Simulation summary

Q: What does DFT (PBEsol) give for the ordered Hf0.5Zr0.5O2 (100) surface (P21) (10.1 Å slab)?
A: The surface energy per unit area is 1.70 J m⁻².

Task: estimate the CHGNet 0.3.0 (machine-learned potential) result for the Ag (11-20) surface (R-3m) (5.7 Å slab).
Answer: surface energy per unit area 0.62 J m⁻²
Experiment gives Ag (Fm-3m) a mean surface energy of 1.14 J/m².

Q: What does PW91 give for the cubic BN (110) surface (6.4 Å slab) (remark: doubtful: it includes the strain energy of another functional's geometry)?
A: The surface energy per unit area is 2.83 J m⁻².

Task: estimate the r2SCAN meta-GGA result for the ordered ZnS0.8Se0.2 (100) surface (Imm2) (5.7 Å slab).
Answer: surface energy per unit area 0.55 J m⁻²

Task: estimate the DFT (PBEsol) result for the (0001) surface of HfNi3 (R-3m) (6.3 Å film).
Answer: surface energy per unit area 2.44 J m⁻²

Q: What does DFT (PBE) give for the Co2AsI (11-20) surface (P-6m2) (9.0 Å slab) (remark: doubtful: it includes the strain energy of another functional's geometry)?
A: The surface energy per unit area is 0.36 J m⁻².

Q: What does r2SCAN meta-GGA give for the ordered W0.5Mo0.5N (100) surface (Imm2) (5.7 Å slab) (remark: doubtful: it includes the strain energy of another functional's geometry)?
A: The surface energy per unit area is 1.95 J m⁻².

Q: What does r2SCAN meta-GGA give for the (100) surface of AuSn2 (Pbca) (7.1 Å film) (remark: doubtful: it includes the strain energy of another functional's geometry)?
A: The surface energy per unit area is 0.61 J m⁻².